Formula	Symmetry	Functional	Remark	Result	experiment
monoclinic ReBa2KN4	#4	DFT-r2SCAN	-	elastic tensor component C11 103 GPa; elastic tensor component C12 27.4 GPa; elastic tensor component C13 47.3 GPa; elastic tensor component C22 70.1 GPa; elastic tensor component C23 40.2 GPa; elastic tensor component C33 84.1 GPa	-
monoclinic Pd2Fe2Hf3As4	#6	DFT-r2SCAN	-	⟨V_Bader⟩(Hf) 13.8 Å³; ⟨V_Bader⟩(Fe) 12.6 Å³; ⟨V_Bader⟩(Pd) 18.5 Å³; ⟨V_Bader⟩(As) 21.6 Å³	-
tetragonal IrMgSc2	#123	DFT-r2SCAN	-	DOS at the Fermi level 0.64 per eV per atom	-
orthorhombic IrMgCa	#62	DFT-r2SCAN	-	elastic tensor component C11 116 GPa; elastic tensor component C12 53.3 GPa; elastic tensor component C13 45.2 GPa; elastic tensor component C22 106 GPa; elastic tensor component C23 62.8 GPa; elastic tensor component C33 120 GPa	-
CuHgSCl	Pmma	DFT-r2SCAN	-	r2SCAN gap without SOC 1.04 eV	CuHgSCl (orthorhombic): band gap = 1.52 eV (298 K)
orthorhombic Ni4TaHf	#74	DFT-r2SCAN	-	perceptual lightness L* 72; CIELAB red-green coordinate a* 1; CIELAB b* -9; C*ab 9	-
monoclinic HoKRb2F6	#14	DFT-HSE06	4f levels left out	calculated energy band gap 8.62 eV	-
NaTiCl2F2	C2/c	r2SCAN+U	-	largest on-site spin moment (sphere-integrated) 0.66 μB; avg. spin splitting (VBM − 1 eV to VBM) 0.019 eV; average spin splitting within 1 eV above the conduction band minimum 0.032 eV; total energy of the lowest non-AM ordering minus that of the lowest AM ordering 0.0 meV per magnetic atom	-
half-Heusler ErNiSb	F-43m	DFT-r2SCAN	4f levels left out	calculated energy band gap 0.38 eV	-
orthorhombic Al3PdHf3	#63	DFT-r2SCAN	-	DOS at the Fermi level 0.49 per eV per atom	-
orthorhombic Al11Cu9Ni4	#65	DFT-r2SCAN	-	nearest-neighbour bond length d(Ni–Al) 2.37 angstrom; nearest-neighbour bond length d(Cu–Al) 2.54 angstrom; nearest-neighbour bond length d(Ni–Cu) 2.55 angstrom; shortest Cu–Cu bond length 2.58 angstrom	-
orthorhombic SnTi2Hf	#63	DFT-r2SCAN	-	average Bader charge of Hf 0.51 e; average Bader charge of Ti 0.57 e; average Bader charge of Sn -1.64 e	-
tetragonal Cu2CaGeS4	#121	DFT-r2SCAN	-	calculated V(∂Eg^dir/∂V) -5.65 eV; inverse volume compressibility 57.2 GPa	-
cubic Co3Fe5	#229	DFT-r2SCAN	-	bulk modulus B 206 GPa	-
monoclinic LaSi2	#12	DFT-r2SCAN	-	resistivity–mean free path product along the worst axis 55.8 ×10⁻¹⁶ Ω m²	-
Mn4As3P	Pmm2	DFT-r2SCAN	-	mean atomic volume 16.7 Å³ per atom	-